First-principles data

Calculations on a sheet of Al2Si2P3Br3 [P31m] (1 layer) with sX-LDA yield a calculated Eg (direct) of 2.884 eV.
Calculations on ordered Hf₁.₅Ti₀.₅VTa₂C₅ [Pm, #6] with PBEsol yield a ΔHf of -0.75 eV per atom.
Calculations on a thin (101)-oriented layer of PtIn₂ (~11 Å thick, outermost In replaced by Ga) with PBEsol (remark: doubtful) yield a DOS near EF (about ±0.2 eV) of 0.470 states/eV per atom.
With r2SCAN+rVV10, we obtain for Zr substituting for Ti (next to 4 Co, 4 Mo and 6 Ti) in Ti4MoCo3 [P4/mmm] (1 in 16) a DOS near EF (about ±0.4 eV) of 0.948 states/eV per atom.
With AM05, we obtain for Co2NiSi3 [P-3m1] a DOS near EF (about ±0.2 eV) of 0.455 states/eV per atom.
With LDA, we obtain for K2CuPbN6O12 [Fmmm] a DOS near EF (about ±0.4 eV) of 0.222 states/eV per atom and a largest on-site spin moment of 0.000 μB.
With PBEsol, we obtain for ordered FeAsSb₀.₇₅P₀.₂₅ [Cm, #8] a cell volume per atom of 16.1 Å^3/atom.
Calculations on BaSrLaO₃ [C2/c, #15] with AM05 yield a DOS near EF (about ±0.4 eV) of 0.264 states/eV per atom.
With SG4, we obtain for Y₂Cu₂Ga (1 0 0) [Cmmm, #65] (thickness t = 8.1 Å) (remark: doubtful: it includes the strain energy of another functional's geometry) a surface energy of 1.45 J/m^2.
With r²SCAN, we obtain for the N_P defect (site 5 of 6) in ordered Ta₀.₂₅Nb₀.₇₅As₀.₂₅P₀.₇₅ [Cm, #8] (1-in-12 replacement) an energy of substitution of 1.49 eV.
Calculations on USbS [P4/nmm] with OFR2 yield a DOS near EF (about ±0.2 eV) of 1.181 states/eV per atom, a spin polarization P close to the Fermi level of 69.49 % and a largest on-site spin moment of 2.450 μB.
Calculations on Pt₅Zn (1 1 0) [P4/mmm, #123] (thickness t = 9.7 Å) with optB88-vdW (remark: doubtful) yield a DOS near EF (about ±0.2 eV) of 1.229 states/eV per atom.
With vdW-DF-cx, we obtain for ordered Cd₀.₅Zn₀.₅S [I4̄2d, #122] a calculated band gap Eg of 1.57 eV.
With PBEsol+DMFT, we obtain for YMoO₃ (1 0 0) [Pnma, #62] (thickness t = 11.8 Å) (remark: not the ground state) a largest persistent d-electron local moment in the paramagnet of 2.641 μB and a maximum short-time (τ = 0) d-shell moment of 2.843 μB.
Calculations on Fe₅Pt₄Pd (1 1 0) [P2/m, #10] (thickness t = 4.6 Å) with PBEsol+DMFT yield a largest persistent d-electron local moment in the paramagnet of 2.808 μB and a maximum short-time (τ = 0) d-shell moment of 2.958 μB.
Calculations on AuAgPd₂In [Cm, #8] with r²SCAN yield a DOS near EF (about ±0.4 eV) of 0.417 states/eV per atom.